Simulation summary

the gas-phase ion-pair formation e⁻ + Cr(CO)4(PMe3) → Cr(CO)4⁻ + PMe3⁺ + e⁻ was studied in B2GP-PLYP-D3(BJ)//ωB97X-D3(BJ) (remark: not checked against measurements; spin-contaminated), where its thermochemical threshold at 0 K equals 8.26 eV.
the gas-phase dissociative ionization e⁻ + ZnMe2(OMe2) → ZnMe2 + Me2O⁺ + 2 e⁻ was studied in CCSD(T)//ωB97X-D3(BJ) (remark: not checked against measurements), where its thermochemical threshold at 0 K equals 10.25 eV.
Within r²SCAN-D4//ωB97X-D3(BJ), the gas-phase dissociative ionization e⁻ + P(NH2)(NHtBu)2 → P(NH2)(NHtBu)⁺ + NHtBu + 2 e⁻ (remark: not checked against measurements) is found to have a thermochemical threshold at 0 K of 8.53 eV.
the reaction GeCl4(NH3)(g) + e⁻ → GeCl3(NH3)⁺(g) + Cl⁻(g) + e⁻ was studied in CCSD(T)//ωB97X-D3(BJ) (remark: not checked against measurements), where its thermochemical threshold at 0 K equals 6.27 eV.
Within CCSD(T)//ωB97X-D3(BJ), the gas-phase electron-impact dissociative ionization e + FeF(CO)3 → FeF(CO)2⁺ + CO + 2e (remark: not checked against measurements; some of this molecule's thresholds have a large triples correction; a ground state's spin is unsure) is found to have a thermochemical threshold at 0 K of 8.39 eV.
the gas-phase dissociative electron attachment e⁻ + GeMe3(dmp) → GeMe3 + dmp⁻ (dmp: 3-dimethylaminopropyl) was studied in r²SCAN-D4//ωB97X-D3(BJ) (remark: not checked against measurements), where its thermochemical threshold at 0 K equals 3.16 eV.
the gas-phase dissociative ionization e⁻ + SbCl2(NHtBu) → SbCl(NHtBu)⁺ + Cl + 2 e⁻ was studied in ωB97M-V//ωB97X-D3(BJ) (remark: not checked against measurements), where its thermochemical threshold at 0 K equals 10.30 eV.
Within CCSD(T)//ωB97X-D3(BJ), the gas-phase dissociative electron attachment e⁻ + WCp(NO) → WCp⁻ + NO (remark: not checked against measurements; some of this molecule's thresholds have a large triples correction; a ground state's spin is unsure) is found to have a thermochemical threshold at 0 K of 2.79 eV.
the gas-phase dissociative electron attachment e⁻ + Ni(OH)(dmap) → Ni(dmap)⁻ + OH (dmap: 1-dimethylamino-2-propoxo) was studied in r²SCAN-D4//ωB97X-D3(BJ) (remark: not checked against measurements; a ground state's spin is unsure), where its thermochemical threshold at 0 K equals 3.84 eV.
the gas-phase dissociative electron attachment e⁻ + V(NtBu)Br3 → V(NtBu)Br2⁻ + Br was studied in r²SCAN-D4//ωB97X-D3(BJ) (remark: not checked against measurements; the double hybrid and the other functionals disagree), where its thermochemical threshold at 0 K equals 1.06 eV.
the gas-phase ion-pair formation e⁻ + W(CO)5(thf) → W(CO)4(thf)⁻ + CO⁺ + e⁻ (thf: tetrahydrofuran) was studied in PBE0-D3(BJ)//ωB97X-D3(BJ) (remark: not checked against measurements), where its thermochemical threshold at 0 K equals 14.58 eV.
the gas-phase ion-pair formation e⁻ + HfCl(NMe2)3 → HfCl(NMe2)2⁻ + NMe2⁺ (rearranged) + e⁻ was studied in ωB97M-V//ωB97X-D3(BJ) (remark: not checked against measurements), where its thermochemical threshold at 0 K equals 9.52 eV.
the gas-phase dissociative electron attachment e⁻ + VH(vinyl)3 → V(vinyl)3⁻ (rearranged) + H was studied in CCSD(T)//ωB97X-D3(BJ) (remark: not checked against measurements; some of this molecule's thresholds have a large triples correction), where its thermochemical threshold at 0 K equals 1.03 eV.
the gas-phase dissociative ionization e⁻ + MoCpMe(CO) → MoCp(CO)⁺ + CH3 + 2 e⁻ was studied in CCSD(T)//ωB97X-D3(BJ) (remark: not checked against measurements; some of this molecule's thresholds have a large triples correction; a ground state's spin is unsure), where its thermochemical threshold at 0 K equals 8.90 eV.
dissociative ionization of gaseous ScCl2(NiPr2) by electron impact to give ScCl2, rearranged NiPr2⁺ and 2 outgoing electrons was studied in B2GP-PLYP-D3(BJ)//ωB97X-D3(BJ) (remark: not checked against measurements), where its thermochemical threshold at 0 K equals 8.87 eV.
Within CCSD(T)//ωB97X-D3(BJ), the gas-phase dissociative electron attachment e⁻ + AsMe2(OSiMe3) → AsMe(OSiMe3) + CH3⁻ (remark: not checked against measurements) is found to have a thermochemical threshold at 0 K of 2.68 eV.
Within CCSD(T)//ωB97X-D3(BJ), the gas-phase dissociative ionization e⁻ + NbCl4(SMe) → NbCl3(SMe)⁺ + Cl + 2 e⁻ (remark: not checked against measurements; some of this molecule's thresholds have a large triples correction) is found to have a thermochemical threshold at 0 K of 10.41 eV.
Within ωB97M-V//ωB97X-D3(BJ), the gas-phase dissociative ionization e⁻ + Zr(tBu)(OMe)3 → Zr(tBu)(OMe)2 + OCH3⁺ (rearranged) + 2 e⁻ (remark: not checked against measurements) is found to have a thermochemical threshold at 0 K of 12.22 eV.
Within PBE0-D3(BJ)//ωB97X-D3(BJ), the gas-phase dissociative electron attachment e⁻ + Zr(SiH3)(NMe2)3 → Zr(SiH3)(NMe2)2 + NMe2⁻ (remark: not checked against measurements) is found to have a thermochemical threshold at 0 K of 3.48 eV.
the gas-phase dissociative ionization e⁻ + As(NHMe)3 → As(NHMe)2 + NHMe⁺ (rearranged) + 2 e⁻ was studied in r²SCAN-D4//ωB97X-D3(BJ) (remark: not checked against measurements), where its thermochemical threshold at 0 K equals 8.70 eV.
the gas-phase ion-pair formation e⁻ + InMe3(NCMe) → InMe2(NCMe)⁺ + CH3⁻ + e⁻ (NCMe: acetonitrile) was studied in CCSD(T)//ωB97X-D3(BJ) (remark: not checked against measurements), where its thermochemical threshold at 0 K equals 7.60 eV.
gas-phase dissociative electron ionization of the YCl3–tetrahydrofuran adduct, e⁻ + YCl3(thf) → YCl2(thf)⁺ + Cl + 2 e⁻ (thf: tetrahydrofuran) was studied in B2GP-PLYP-D3(BJ)//ωB97X-D3(BJ) (remark: not checked against measurements), where its thermochemical threshold at 0 K equals 10.93 eV.
Within CCSD(T)//ωB97X-D3(BJ), the gas-phase dissociative electron attachment e⁻ + Sn(OH)(Me-amd) → Sn(Me-amd)⁻ (rearranged) + OH (Me-amd: N,N'-dimethylacetamidinato) (remark: not checked against measurements; a ground state's spin is unsure) is found to have a thermochemical threshold at 0 K of 3.86 eV.
Within B2GP-PLYP-D3(BJ)//ωB97X-D3(BJ), the gas-phase dissociative ionization e⁻ + Zr(NMe2)2(OH) → Zr(NMe2)(OH) + NMe2⁺ (rearranged) + 2 e⁻ (remark: not checked against measurements; a ground state's spin is unsure) is found to have a thermochemical threshold at 0 K of 9.83 eV.
Within CCSD(T)//ωB97X-D3(BJ), the gas-phase dissociative ionization e⁻ + PMe2(SiMe3) → PMe(SiMe3) + CH3⁺ + 2 e⁻ (remark: not checked against measurements) is found to have a thermochemical threshold at 0 K of 12.84 eV.
the gas-phase dissociative ionization e⁻ + Pt(CO)2(NCMe) → Pt(CO)2⁺ + MeCN + 2 e⁻ (NCMe: acetonitrile) was studied in r²SCAN-D4//ωB97X-D3(BJ) (remark: not checked against measurements), where its thermochemical threshold at 0 K equals 9.95 eV.
Within CCSD(T)//ωB97X-D3(BJ), the ReF5⁻ + O dissociation channel of electron attachment to an isolated ReOF5 molecule (remark: not checked against measurements; a large triples correction) is found to have a thermochemical threshold at 0 K of 1.63 eV.
Cl-atom loss on electron ionization of gaseous TaCl4(NiPr2) (products: TaCl3(NiPr2)⁺ + Cl + 2 e⁻) was studied in B2GP-PLYP-D3(BJ)//ωB97X-D3(BJ) (remark: not checked against measurements), where its thermochemical threshold at 0 K equals 9.82 eV.
Within r²SCAN-D4//ωB97X-D3(BJ), the gas-phase dissociative ionization e⁻ + MnCp(CO)2(NH3) → MnCp(CO)(NH3) + CO⁺ + 2 e⁻ (remark: not checked against measurements; the double hybrid and the other functionals disagree; a ground state's spin is unsure) is found to have a thermochemical threshold at 0 K of 15.90 eV.
Within B2GP-PLYP-D3(BJ)//ωB97X-D3(BJ), the gas-phase dissociative ionization e⁻ + Ti(OMe)4(AsH3) → Ti(OMe)4 + AsH3⁺ + 2 e⁻ (remark: not checked against measurements) is found to have a thermochemical threshold at 0 K of 9.81 eV.
Within r²SCAN-D4//ωB97X-D3(BJ), the gas-phase dissociative electron attachment e⁻ + Y(vinyl)3 → Y(vinyl)2⁻ + C2H3 (remark: not checked against measurements) is found to have a thermochemical threshold at 0 K of 2.79 eV.
Within r²SCAN-D4//ωB97X-D3(BJ), the gas-phase dissociative ionization e⁻ + ScCl2(NEt2) → ScCl(NEt2) + Cl⁺ + 2 e⁻ (remark: not checked against measurements) is found to have a thermochemical threshold at 0 K of 18.33 eV.